formula, space group, functional, remark, formation energy per atom [eV per atom]
Mo2RhPt, Cmmm, r2SCAN meta-GGA, -, -0.2
Mn3CoPtNi5, Pm, BEEF-vdW, doubtful: it includes the strain energy of another functional's geometry, 0.0